Calculations on a C atom (bonded to 4 Si at 1.75 to 1.88 Å; 2.5 Å from the defect's centre; 1.6 Å into the 4H-SiC from the interface at the Si face (0001) of 4H-SiC) at a C dangling bond (backed by three Si, a C adatom over a second-layer C) with N in place of the C (charge 0; 0.3 Å into the amorphous SiO2 from the interface at the Si face (0001) of 4H-SiC) in a stack of SiO2 on the polar planes of SiC (4H polytype) with HSE06 (remark: one small model of the interface; atoms move off their sites) yield a ground-state intrinsic atomic orbital charge q_IAO of C of -1.12 e.